With r2SCAN ΔSCF on r2SCAN+rVV10 geometries, we obtain for a surface Ti atom (bonded to 5 O, and to O of the adsorbate; 1.0 Å below the adsorbate-free surface's top heavy atom) beside the adsorbed product of the step MeOH → OMe* + H* (MeOH dissociates at a bond to H) on clean rutile TiO2(110) surface (surface coverage 0.87 nm⁻²) (remark: the product may have lower forms; less sure for a transition metal in a compound) an initial-state contribution to the substrate-referenced titanium 2p3/2 binding-energy shift of -0.14 eV.